We ran mBJ on K₅SnAs₃ (space group P2₁/c) (+1% (001) biaxial strain) (remark: doubtful) and found that its harmonic average of the effective mass of holes over crystal directions is 1.240 m0.
When Y3Sc2InN6 (space group P2/m) (+1.5% uniaxial strain along [100]) is calculated with DFT-PBEsol, the harmonic average of the effective mass of holes over crystal directions is 0.448 m0, the strain energy per atom is 2.501 meV atom⁻¹ and the uniaxial stress (+ tensile, − compressive) is 4.211 GPa.
When Ni2Ti2N3F3 (space group R3) (+2% biaxial strain in the (0001) plane, other dimensions held) is calculated with DFT-PBE (remark: doubtful), the harmonic average of the effective mass of holes over crystal directions is 3.490 m0.
When GaB₂N₂P (space group P3m1) (at p = 4 GPa) is calculated with DFT-PBEsol, the harmonic average of the effective mass of holes over crystal directions is 0.371 m0.
When anatase-type SnO2 (space group I41/amd) is calculated with DFT-PBEsol (remark: doubtful), the harmonic average of the effective mass of holes over crystal directions is 3.224 m0.
When YSc₂InN₄ (space group R3m) (-0.75% (0001) biaxial strain) is calculated with DFT-PBE (remark: doubtful), the harmonic average of the effective mass of holes over crystal directions is 0.419 m0.
When Sn2PbSiO8 (space group P2) is calculated with DFT (r2SCAN) (remark: doubtful), the harmonic average of the effective mass of holes over crystal directions is 2.417 m0.
We ran DFT (r2SCAN) on ordered AlSeCl₀.₅Br₀.₅ (space group Pmm2) and found that its harmonic average of the effective mass of holes over crystal directions is 0.475 m0.
When a 2D sheet of MnCl₂ (manganese(II) chloride) is calculated with DFT-PBEsol, the harmonic average of the effective mass of holes over crystal directions is 1.081 m0 and the maximum atom-resolved spin moment is 4.508 Bohr magnetons.
When BaTe₂ (barium ditelluride) (space group I4/mcm) (+1% (001) biaxial strain) is calculated with DFT-PBE, the harmonic average of the effective mass of holes over crystal directions is 0.386 m0, the strain energy per atom is 1.415 meV atom⁻¹ and the mean biaxial stress (tension positive) is 0.559 GPa.
When LiBiO₃ (lithium bismuthate) (space group R3̄c) (at p = 5 GPa) is calculated with DFT (r2SCAN) (remark: doubtful), the harmonic average of the effective mass of holes over crystal directions is 2.321 m0.
When β-lithium gallate (-0.5% (010) biaxial strain) is calculated with DFT-PBE, the harmonic average of the effective mass of holes over crystal directions is 1.148 m0, the strain energy per atom is 0.363 meV atom⁻¹ and the mean biaxial stress (tension positive) is -0.793 GPa.
We ran DFT-PBE on Zr₂HfSiO₈ (space group Cmm2) and found that its harmonic average of the effective mass of holes over crystal directions is 2.333 m0.
We ran DFT-PBEsol on ordered Zn₀.₅Cd₀.₅Ga₀.₅Al₁.₅O₄ (space group R3m) and found that its harmonic average of the effective mass of holes over crystal directions is 0.974 m0.
When Pb₃ZrTi₂O₉ (space group Cmmm) is calculated with LDA+U (remark: doubtful), the harmonic average of the effective mass of holes over crystal directions is 0.487 m0.
We ran MS2 on a 2D sheet of Bi₅SbSeTe₈ (ε_biax = -1% in plane) and found that its harmonic average of the effective mass of holes over crystal directions is 0.597 m0, its strain energy per atom is 1.552 meV atom⁻¹ and its average in-plane stress (tensile positive) is -0.766 N/m.
When MgSiO₃ (magnesium metasilicate) (space group Cm) (at p = 10 GPa) is calculated with DFT-PBEsol (remark: doubtful), the harmonic average of the effective mass of holes over crystal directions is 1.575 m0.
We ran DFT (LDA) on ordered Hf₀.₅Ti₀.₅O₂ (space group P2₁/m) (remark: doubtful) and found that its harmonic average of the effective mass of holes over crystal directions is 1.588 m0.
When AlB₇P₈ (space group Imm2) is calculated with DFT (LDA), the harmonic average of the effective mass of holes over crystal directions is 0.740 m0.
We ran rev-vdW-DF2 on ordered Sn₀.₇₅Ge₀.₂₅O (space group Cm) and found that its harmonic average of the effective mass of holes over crystal directions is 1.002 m0.
We ran r2SCAN+D3(BJ) on HfSn3S8 (space group C2/m) (+1% biaxial strain in the (100) plane) and found that its harmonic average of the effective mass of holes over crystal directions is 0.715 m0, its strain energy per atom is 2.166 meV atom⁻¹ and its mean biaxial stress (tension positive) is 1.560 GPa.
When ordered Sn₀.₅Si₀.₅O₂ (space group C2) is calculated with DFT (LDA), the harmonic average of the effective mass of holes over crystal directions is 3.869 m0.
We ran DFT-PBE on Cd₇S₆Se (space group R3m) (-0.5% (0001) biaxial strain) and found that its harmonic average of the effective mass of holes over crystal directions is 0.367 m0, its strain energy per atom is 0.539 meV atom⁻¹ and its mean biaxial stress (tension positive) is -0.461 GPa.
When ordered Ge₀.₂₅Si₀.₇₅O₂ (space group C2) is calculated with DFT (LDA), the harmonic average of the effective mass of holes over crystal directions is 2.041 m0.
We ran r2SCAN+D3(BJ) on ordered AlP₀.₅As₀.₅ (space group P3m1) (uniaxial strain ε = +2% along [0001]) and found that its harmonic average of the effective mass of holes over crystal directions is 0.385 m0.
We ran DFT-PBE on Na₆BiSbO₈ (space group P2) (remark: doubtful) and found that its harmonic average of the effective mass of holes over crystal directions is 3.692 m0.
We ran rev-vdW-DF2 on SiWO₅ (space group Pm) (+1% (001) biaxial strain) (remark: doubtful) and found that its harmonic average of the effective mass of holes over crystal directions is 3.653 m0.
When Zn3GaAlO6 (space group R3m) (-3% uniaxial strain along [0001]) is calculated with DFT-PBEsol, the harmonic average of the effective mass of holes over crystal directions is 1.061 m0, the strain energy per atom is 7.489 meV atom⁻¹ and the uniaxial stress (+ tensile, − compressive) is -7.072 GPa.
We ran RPBE on RbSrI3 (space group Pnma) (remark: doubtful) and found that its harmonic average of the effective mass of holes over crystal directions is 1.099 m0.
We ran DFT-PBEsol on Sn₂ScTaO₆ (space group Fm3̄m) (at p = 10 GPa) and found that its harmonic average of the effective mass of holes over crystal directions is 0.344 m0.
We ran DFT-PBE on ordered Mg₀.₃₇₅Cd₀.₃₇₅Zn₀.₂₅S (space group C2/m) (at p = 3 GPa) and found that its harmonic average of the effective mass of holes over crystal directions is 0.535 m0.
We ran DFT-PBEsol on Ba₂SrTi₃O₉ (space group Cmmm) (uniaxial strain ε = -1.6% along [100]) (remark: doubtful) and found that its harmonic average of the effective mass of holes over crystal directions is 1.109 m0.